DFT results

NaBa2SrTi2Ta2O12 (space group P-4m2)
functional: DFT (r2SCAN)
volume: 12.7 Å³/atom

ScSbO4 (space group Cmmm), wavelength: 589
functional: HSE06 with independent particles, at 589 nm
refractive index at 589 nm, if that lies below the direct gap, on HSE06's bands: 1.94
birefringence at 589 nm, if that lies below the direct gap, on HSE06's bands: 0.138

NdSmO3 (space group R-3), (10-14) surface
functional: r2SCAN+rVV10
remark: perhaps lowered by a distortion
surface energy: 1.34 J/m2

Bi3SbS6 (space group R-3m), temperature: 900, bands: hse06, carriers: holes, doping: 19
functional: strained cells' stresses (r2SCAN+rVV10)
longitudinal modulus, as AMSET was given it: 64 GPa

Lu2Hf2O7 (space group C2/m)
functional: DFT (r2SCAN)
bulk modulus: 119 GPa

CsGa11Sb12 (space group C2)
functional: hybrid DFT (HSE06)
calculated band gap: 1.00 eV

Cu2MgHfO4 (space group Pnnm)
functional: r2SCAN+U
calculated least direct gap: 2.86 eV
calculated band gap with spin-orbit coupling: 2.78 eV

CaY2Ni2 (space group R-3m)
functional: DFT (r2SCAN)
volume: 26.9 Å³/atom